Simulation summary

r²SCAN+rVV10 predicts that CsCaInS3 in Cmcm has a ΔE_f of -1.57 eV per atom.
r2SCAN gives PuP5 in P21/m an average electron effective mass of 1.50 m₀.
r2SCAN predicts that CsTlF2 in C2/m has a d_NN(Tl–F) of 2.34 Å and a d_NN(Cs–F) of 2.92 Å.
r²SCAN+rVV10 predicts that Fr2CuBrCl3 in I4mm has an EFG V_zz (Cu) of 6.28 ×10²¹ V/m², an EFG asymmetry (Cu) of 0.00, an abs(C_Q) for Cu of 33.4 MHz, a highest-frequency Cu NQR line of 16.7 MHz, an EFG V_zz (Br) of 27.7 ×10²¹ V/m² and an EFG asymmetry (Br) of 0.00.
r2SCAN predicts that Y2PdCuAl4 in Amm2 has an incompressibility of 94 GPa.
r2SCAN gives Ba2PdGa3Al4 in P-4m2 a ħω_p (intraband, unscreened) of 3.79 eV, a minimum unscreened plasma energy over polarizations of 2.81 eV, a lowest plasmon excitation energy of 12.03 eV, a solar-weighted absorptance of an optically thick sample of 41 %, a visible light transmittance of a 10 nm film of 18 % and a width of the hyperbolic frequency range of 0.00 eV.
r2SCAN gives Cr4ZnAlC2 in P-6m2 a calculated E_gap of 0.00 eV.
HSE06 predicts that NaSrCmWO6 in F-43m has a calculated direct band gap of 4.22 eV and a calculated energy gap including spin-orbit interaction of 3.94 eV.